DFT results

1. low-density amorphous structure of InGaZnO4 at 5.24 grams per cubic centimetre, In atom (neighbours O at 2.12, 2.18, 2.19, 2.28 and 2.50 Å; H at 1.83 Å; nearest metal Ga at 2.92 Å; 1.83 Å from the defect) at interstitial H (charge -1; as H on metal; nearest metals In at 1.8 Å, Zn at 2.0 Å, Zn at 2.4 Å, Zn at 2.5 Å and In at 3.2 Å): HSE06 on r2SCAN geometries (remark: such values missed their lab check, which had only other elements; a learned potential made the glass; usually not the lowest form at this charge) quadrupole coupling C_Q of ¹¹⁵In -267 MHz, field-gradient asymmetry η 0.41
2. antisite Al (Ru site, 4.3 Å deep) in Al-terminated RuAl(100): BEEF-vdW on rescaled rev-vdW-DF2 geometries (remark: the same calculation in rev-vdW-DF2 missed its lab check on pure metals) substitution energy (Al taken from solid Al, Ru returned to solid Ru) 0.18 eV